Simulation summary

Compound & Symmetry & Method & Result \\
\hline
Al$_2$AgCr & P4/mmm & r²SCAN + SOC & orbital moment per Cr atom (M ∥ c) -0.004 μB; Cr orbital moment for magnetization along the a axis -0.006 μB \\
Zn$_{15}$Mn$_2$La$_2$ & R-3m & r²SCAN + SOC & orbital moment per Mn atom (M ∥ c) 0.004 μB; Mn orbital moment for magnetization along the a axis 0.002 μB \\